First-principles data

r2SCAN+rVV10 run on MgSn₂ZnO₄ in P4mm finished: calculated bandgap = 1.6 eV
optB86b-vdW run on AuGaSeTe in P4/mmm finished: calculated bandgap = 0.0 eV
B3LYP run on MgPb2TeO6 in Fm-3m, -0.75% biaxial strain in the (001) plane (remark: doubtful: the step to a band edge, which was taken from another method's bands, may not hold here) finished: calculated bandgap = 4.5 eV
LDA run on h-BN-type MgO finished: calculated bandgap = 3.3 eV; vs lab value: MgO (Fm-3m): band gap = 7.83 eV